Simulation summary

* CaTe3 in I4/mmm: r2SCAN+rVV10 net spin moment 0.0 μB per atom
* CuZrTaS5 in P2_1/m: r2SCAN+rVV10 minimum energy separation to the next conduction band for states near the CBM 0.07 eV, minimum splitting between the top two valence bands near the VBM 0.11 eV, smallest effective mass of holes parallel to the layers 0.58 m0, in-plane hole effective mass anisotropy (max/min) 3.4
* MoH2 in P6_3mc: r²SCAN formation energy from the elements 0.1 eV atom⁻¹
* UTeO5 in Ama2: r2SCAN+rVV10 net spin moment 0.0 μB per atom
* KB2C4 in Amm2: r²SCAN net spin moment 0.0 μB per atom
* delafossite CuScO2 in R-3m, temperature: 300, bands: hse06, carriers: holes, doping: 19: strained cells' stresses (r2SCAN) P-wave modulus M as provided to AMSET 216 GPa
* CaHfBr6 in P-31m: r2SCAN+D3 atomic volume 34 A^3/atom
* antifluorite K2Se in Fm-3m, temperature: 600, doping: 21: a relaxation time of 10 fs in r2SCAN with spin-orbit coupling doping-optimized n-type power factor at 600 K for a 10 fs scattering time 6.7 μW/(cm K²), peak thermoelectric power factor (PF) for holes at 600 K with a constant relaxation time of 10 fs 6.2 μW/(cm K²)
* Li2Mg(CN2)2 in P-3m1: HSE optical dielectric constant 2.96, frequency of the lowest Γ-point optical mode 61 cm-1, top of the phonon spectrum at Γ with the LO–TO correction applied 2291 cm-1
* NaVMoO6 in P21/m: HSE calculated smallest direct band-gap energy E_g,dir 4.26 eV
* TlAgTe in Pnma: PBEsol, of the electrons alone, at long wavelengths refractive index 4.564, refractive index anisotropy (Δn) 0.463
* BaPbS2 in Pm: r2SCAN+rVV10 largest principal effective mass of holes 0.60 m0, vertical energy spacing from the valence band edge to the next band below 1.40 eV, minimum energy separation to the next conduction band for states near the CBM 0.63 eV, minimum splitting between the top two valence bands near the VBM 1.27 eV, energy separation between the CBM and the opposite-spin conduction band edge 0.00 eV, splitting between the spin-up and spin-down valence band maxima 0.00 eV
* HgCdTi2O6 in Pmn21: r²SCAN atomic volume 11 A^3/atom
* CsLiMoSe4 in I-4: r2SCAN+rVV10 calculated bandgap energy 1.2 eV
* Ni5ZnSe in P4/mmm: r²SCAN D_calc 8.65 g/cm^3, E_coh 4.01 eV atom⁻¹, D(E_F) 0.303 per eV per atom
* NaAl(SO4)2 in P-3: r²SCAN atomic volume 12 A^3/atom